DFT results

| Compound | Space group | Functional | Result |
|---|---|---|---|
| La$_{2}$Bi intermetallic | I4/mmm | r²SCAN+rVV10 | Bi 6p orbital occupancy per atom 3.6; occupied Bi 6p band center relative to the Fermi level -2.50 eV |
| ScNbRu2 | P4/mmm | r2SCAN meta-GGA | unscreened Drude plasma energy 4.84 eV; minimum Drude plasma frequency over polarization directions 4.68 eV; energy of the lowest-lying plasmon 11.26 eV; total solar absorptance of an opaque surface 43 %; fraction of daylight transmitted by a 10-nm-thick film 12 %; spectral width of the hyperbolic regime 0.00 eV |